Simulation summary

aqueous [Cu(N2H4)(H2O)3]⁺ (tetrahedral, singlet, ligand bound by 1 amine N; ligand, in any protonation state: hydrazine) was studied in B3LYP-D4/C-PCM with 12 explicit outer waters, where its mean bond length from Cu to the ligand's amine N equals 1.994 Å, its mean bond length from Cu to water equals 2.251 Å, its number of hydrogen bonds donated to the outer waters equals 8 and its number of hydrogen bonds accepted from the outer waters equals 4. Within B3LYP-D4/C-PCM with 12 explicit outer waters, [Cu(C<sub>2</sub>H<sub>8</sub>N<sub>2</sub>)(H<sub>2</sub>O)<sub>3</sub>]2+ in water (square pyramidal, doublet, ligand bound by 2 amine N; ligand, in any protonation state: ethylenediamine) is found to have a mean bond length from Cu to the ligand's amine N of 2.032 Å, a mean bond length from Cu to water of 2.120 Å, a number of hydrogen bonds donated to the outer waters of 8 and a number of hydrogen bonds accepted from the outer waters of 2. aqueous [Cu(NH2OH)(OH)(H2O)3]⁺ (square pyramidal, doublet, ligand bound by 1 amine N, protonated at O on N; ligand, in any protonation state: hydroxylamine) was studied in B3LYP-D4/C-PCM with 12 explicit outer waters, where its mean bond length from Cu to the ligand's amine N equals 2.035 Å, its mean bond length from Cu to hydroxide equals 1.959 Å, its mean bond length from Cu to water equals 2.129 Å, its number of hydrogen bonds donated to the outer waters equals 6 and its number of hydrogen bonds accepted from the outer waters equals 5. Within B3LYP-D4/C-PCM with 12 explicit outer waters, the aqueous [Cu(C<sub>4</sub>H<sub>13</sub>N<sub>3</sub>)(H<sub>2</sub>O)]⁺ ion (roughly tetrahedral, singlet, ligand bound by 3 amine N; ligand, in any protonation state: diethylenetriamine) is found to have a mean bond length from Cu to the ligand's amine N of 2.112 Å, a mean bond length from Cu to water of 2.186 Å, a number of hydrogen bonds donated to the outer waters of 4 and a number of hydrogen bonds accepted from the outer waters of 1.